DFT results

Within evGW@r²SCAN, silicon on the tin site (SiSn) in lanthanum stannate pyrochlore (1 of 8 replaced) is found to have a theoretical widest band gap in the vicinity of the Fermi level of 5.291 eV and a theoretical energy gap between occupied and unoccupied states of 5.291 eV. When undoped La2Sn2O7 (pyrochlore, Fd-3m) is measured, the band gap is 4.3 eV. Within rVV10, TiN3Cl3 (space group P-1) is found to have a theoretical widest band gap in the vicinity of the Fermi level of 2.197 eV and a theoretical energy gap between occupied and unoccupied states of 2.197 eV.